Crystal & Space group & Case & Method & Remark & Result \\
\hline
(101) ordered Ta0.5Nb0.5C surface & I4_1/amd & slab thickness = 11.9 Å & HSE06 & - & calculated band gap 0.00 eV \\
CsMg4SbBi2 & P4/mmm & neutral Bi interstitial, 32-atom supercell, referenced to the pure elements & PBEsol & doubtful & defect formation energy 1.45 eV \\